First-principles data

L12 IrMn$_{3}$ (space group Pm$\bar{3}$m); DFT (r2SCAN); magnetic moment 0.9 μB per atom